r2SCAN+rVV10 predicts that C<sub>16</sub>H<sub>12</sub>N<sub>6</sub>O<sub>2</sub> in P2<sub>1</sub>/c has an EFG V<sub>zz</sub> (O) of 16.5 ×10²¹ V/m², an asymmetry parameter of the electric field gradient at O of 0.24, a magnitude of C<sub>Q</sub>(O) of 10.2 MHz and an O NQR frequency ν<sub>NQR</sub> (highest line) of 3.04 MHz.

r2SCAN+U predicts that AcScNpO6 in P-31c has an EFG V<sub>zz</sub> (O) of 2.23 ×10²¹ V/m², an asymmetry parameter of the electric field gradient at O of 0.32, a magnitude of C<sub>Q</sub>(O) of 1.38 MHz and an O NQR frequency ν<sub>NQR</sub> (highest line) of 0.405 MHz.

DFT (r2SCAN) predicts that BPSe4 in I-4 has an EFG V<sub>zz</sub> (Se) of 44.7 ×10²¹ V/m² and an asymmetry parameter of the electric field gradient at Se of 0.92.

r2SCAN+rVV10 predicts that K<sub>3</sub>VTe<sub>2</sub>Se<sub>2</sub> in Fmm2 has an EFG V<sub>zz</sub> (V) of -1.24 ×10²¹ V/m², an asymmetry parameter of the electric field gradient at V of 0.16, a magnitude of C<sub>Q</sub>(V) of 1.55 MHz, a V NQR frequency ν<sub>NQR</sub> (highest line) of 0.332 MHz, an EFG V<sub>zz</sub> (Te) of 13.0 ×10²¹ V/m² and an asymmetry parameter of the electric field gradient at Te of 0.74.

r2SCAN+rVV10 gives BaAg<sub>2</sub>BiSb in P4/nmm an EFG V<sub>zz</sub> (Ba) of 3.35 ×10²¹ V/m², an asymmetry parameter of the electric field gradient at Ba of 0.00, a magnitude of C<sub>Q</sub>(Ba) of 19.1 MHz, a Ba NQR frequency ν<sub>NQR</sub> (highest line) of 9.56 MHz, an EFG V<sub>zz</sub> (Bi) of -61.1 ×10²¹ V/m² and an asymmetry parameter of the electric field gradient at Bi of 0.00.

DFT (r2SCAN) predicts that InSnF6 in Fm-3m has an EFG V<sub>zz</sub> (In) of 0.00 ×10²¹ V/m², an EFG V<sub>zz</sub> (Sn) of 0.00 ×10²¹ V/m², an EFG V<sub>zz</sub> (F) of 15.6 ×10²¹ V/m² and an asymmetry parameter of the electric field gradient at F of 0.00.

DFT (r2SCAN) predicts that BaSrMgF<sub>6</sub> in P-31c has an EFG V<sub>zz</sub> (F) of 2.33 ×10²¹ V/m² and an asymmetry parameter of the electric field gradient at F of 0.52.

DFT (r2SCAN) gives KMgPO4·H2O in Pmn21 an EFG V<sub>zz</sub> (K) of -1.57 ×10²¹ V/m², an asymmetry parameter of the electric field gradient at K of 0.12, a magnitude of C<sub>Q</sub>(K) of 2.28 MHz, a K NQR frequency ν<sub>NQR</sub> (highest line) of 1.15 MHz, an EFG V<sub>zz</sub> (Mg) of -0.43 ×10²¹ V/m² and an asymmetry parameter of the electric field gradient at Mg of 0.64.